Simulation summary

Calculations on the monolayer ZrS3/Ag (111) interface with r²SCAN+rVV10 yield a unrelaxed work of separation of 0.681 J/m², a spacing of 2.72 Å, a work function of the contact of 4.40 eV and a change of vacuum level on adding the sheet of 0.304 eV. Calculations on Pnma SrRuO3(010) on Pm-3m ScPt3(100) with r²SCAN+rVV10 yield a work of separation of 4.15 J/m², a shortest distance across of 2.01 Å and a contact potential of 0.200 eV. With HSE06 + spin-orbit coupling, we obtain for the junction between Zn0.625Cd0.375S0.625Se0.375 and Hg0.3125Zn0.6875S0.6875Se0.3125, (110) orientation, at the in-plane lattice constant of ZnSe an electron barrier from the first layer into the second of -0.388 eV, a hole barrier from the first layer into the second of -0.158 eV, a calculated first layer's gap of 2.32 eV and a calculated second layer's gap of 1.77 eV. Calculations on ZnTe (110) on a cubic CdSe (110) substrate with r²SCAN+rVV10 yield a work of separation of 0.936 J/m², a shortest distance across of 2.45 Å and an interface dipole of 0.0101 eV. Calculations on Fm-3m CaTe(100) on Fm-3m Ar(100), fit 2 with r²SCAN+rVV10 with HSE06 band edges yield a valence offset (film less substrate) of 6.55 eV and a conduction offset (film less substrate) of -1.84 eV. With r²SCAN+rVV10 with HSE06 band edges, we obtain for a film of HfO2 (010) [Pbca] on CaSb2O6 (10-12), fit 2 a valence offset (film less substrate) of -0.505 eV and a conduction offset (film less substrate) of 0.701 eV. Calculations on I4/mmm Gd2BiO2(101) on Pnma TaVO5(100) with r²SCAN+rVV10 with HSE06 band edges (remark: this method failed a lab check: a barrier's change between two metals on one substrate; 4f levels left out) yield an electron barrier of 0.0767 eV and a hole barrier of 3.42 eV. With r²SCAN+rVV10, we obtain for CoPt (101) on an Y2SiO5 (11-1) substrate a shortest distance across of 1.88 Å and an interface dipole of 1.49 eV.